Calculated properties

HSE06 gives BaSrTl4S4 (P2/m) (remark: doubtful: it includes the strain energy of another functional's geometry) a formation energy from the elements of -1.14 eV/atom.
r²SCAN predicts that Ag2SnSSe2 (Cmc21) has a formation energy from the elements of -0.29 eV/atom.
BLYP gives Cs2SnBr4I2 (I4/mmm) a formation energy from the elements of -1.32 eV/atom.
PET-OMAD-S (machine-learned potential) predicts that Y3In3Se2S4 (P1) has a formation energy from the elements of -1.38 eV/atom.